| compound | symmetry | system | method | remark | solution energy (against bulk Ag and N2) [eV] |
|---|---|---|---|---|---|
| TiAlN2 | I41/amd | Ag on N's site, an ordered alloy | optB86b-vdW on r2SCAN geometries | not checked against measurements | 10.32 |